{"compound": "ordered Li₂Sn₀.₅Si₀.₅S₃", "space_group": "P1", "system": "+4.5% uniaxial strain along [100], other dimensions held", "method": "DFT-HSE06", "calculated Eg^dir [eV]": 3.500, "median optical transition energy [eV]": 7.838, "total energy per atom referenced to zero strain [meV per atom]": 8.411, "σ (uniaxial, tension positive) [GPa]": 2.945}
{"compound": "Ba₂Ca₂As₂O", "space_group": "I4/mmm", "method": "MACE-MPA-0 (machine-learned potential)", "softest optical mode frequency at q = 0 (negative if unstable) [cm⁻¹]": 62.58}
{"compound": "MgGeO₃", "space_group": "P4mm", "method": "DFT (LDA)", "remark": "doubtful", "hole effective mass mh* harmonically averaged over directions [mₑ]": 1.216}
{"compound": "CdBiP", "space_group": "C2", "method": "DFT (LDA)", "cell volume per atom [Å³/atom]": 26}
{"compound": "Au₃Pd", "space_group": "I4/mmm", "method": "DFT-r2SCAN", "C13 [GPa]": 157.5, "C33 [GPa]": 181.8, "C44 [GPa]": 52.46, "Poisson's ratio (Voigt–Reuss–Hill average)": 0.422, "aggregate compressional wave velocity VP [km s⁻¹]": 3.378, "transverse elastic wave velocity in the polycrystal [km s⁻¹]": 1.242}
{"compound": "Ni₂Cu₅", "space_group": "R-3m", "method": "PBEsol+DMFT", "largest lasting magnetic moment of any d shell in the paramagnetic regime [μ_B]": 0.268, "maximum equal-time d-shell moment [μ_B]": 1.016, "m*/m_band": 1.846}
{"compound": "ZrMn6GaSi5", "space_group": "P-6m2", "method": "DFT-PBEsol", "formation energy per atom [eV atom⁻¹]": -0.5}
{"compound": "PtMn", "space_group": "P4/mmm", "method": "HSE03", "remark": "doubtful: the run may have ended in a false, metastable or unconverged electronic or spin state", "electronic density of states near the Fermi level (within about 0.4 eV) [states/eV per atom]": 0.283}
{"compound": "C₃H₁₂GaN", "space_group": "R3m", "system": "at 8 GPa", "method": "HSEsol", "calculated Eg^dir [eV]": 6.647}
{"compound": "PdPt₂NiGe₂", "space_group": "P3m1", "system": "at 1.5 GPa", "method": "DFT (LDA)", "electronic density of states near the Fermi level (within about 0.2 eV) [states/eV per atom]": 0.386}
{"compound": "CuSn₂", "space_group": "Fm-3m", "method": "DFT-r2SCAN", "remark": "doubtful", "electronic density of states near the Fermi level (within about 0.2 eV) [states/eV per atom]": 0.448, "average band velocity magnitude at EF [10⁵ m/s]": 11.48}
{"compound": "V₂CO", "space_group": "P6₃/mmc", "method": "DFT-r2SCAN", "cell volume per atom [Å³/atom]": 9}
{"compound": "C₄H₉NS₃", "space_group": "P2₁2₁2₁", "method": "r2SCAN+D4", "formation energy per atom [eV atom⁻¹]": -0.1}
{"compound": "TaWMoN₃", "space_group": "R3", "method": "DFT-r2SCAN", "lattice parameter along the a axis [Å]": 4.970, "lattice parameter c [Å]": 17.35, "theoretical density [g/cc]": 13.50, "avg. NN distance rNN [Å]": 2.186, "shortest center-to-vertex distance in the N coordination polyhedron [Å]": 2.180, "maximum first-shell bond length around nitrogen [Å]": 2.219}
{"compound": "InSeI", "space_group": "P3m1", "method": "optB88-vdW", "remark": "doubtful", "CBM effective mass [mₑ]": 0.39}
{"compound": "InGa4P2N2Sb", "space_group": "Cm", "system": "at 7.5 GPa", "method": "DFT-PBEsol", "cell volume per atom [Å³/atom]": 17}